| Compound | Symmetry | Method | Remark | Total magnetic moment per atom [Bohr magnetons per atom] |
|---|---|---|---|---|
| (As4O6)(P4O9) | R3 | r2SCAN+D4 | - | 0.0 |
| LiSr2AlSi2 | Ibam | r2SCAN | - | 0.0 |
| La4Fe3O12 | C2 | r2SCAN+U | the magnetic order is undecided | 0.1 |
| KMoF4 | C2/c | r2SCAN | - | 0.0 |
| CuCr4VS8 | Cm | r2SCAN | - | 0.0 |
| Rb2SeS4 | C2/m | r2SCAN+rVV10 | - | 0.0 |
| Tb4Nb2O11 | P2 | PBE | 4f moments left out | 0.0 |
| BeSc(OH)5 | Cc | r2SCAN+rVV10 | - | 0.0 |
| ScFe6Ga6 | Immm | r2SCAN | - | 1.1 |
| InBr2 | I41/a | r2SCAN+rVV10 | - | 0.0 |
| Rb3NbO2(O2)2 | P1 | r2SCAN | - | 0.0 |
| Li7AlO2(PO4)2 | P21 | r2SCAN | - | 0.0 |